Simulation summary

- Tb-doped, O-deficient tetragonal Hf<sub>0.5</sub>Zr<sub>0.5</sub>O<sub>2</sub> (P42/nmc) with Tb on 12.5% of cation sites and compensating vacancies on 3.12% of O sites, stress-free, Hf<sub>14</sub>Zr<sub>14</sub>Tb<sub>4</sub>O<sub>62</sub> SQS supercell, one configuration: r²SCAN+rVV10 (remark: the tetragonal cell is distorted, and is tetragonal only on average; nearer to cubic than to tetragonal) average Bader charge per Tb atom 2.22 e, average Bader charge per Hf atom 2.73 e, average Bader charge per Zr atom 2.70 e, average Bader charge per O atom -1.37 e